r2SCAN meta-GGA run on orthorhombic FeGa2Mg (Pnma) finished: total magnetic moment per atom = 0.0 Bohr magnetons per atom